Computed values

crystal; case; method; distance from the Cl atom to its nearest neighbour, B (charge -2) [Å]; displacement of the Cl atom from the lattice site (charge -2) [Å]
h-boron nitride; Cl_N defect; HSE; 1.85; 1.97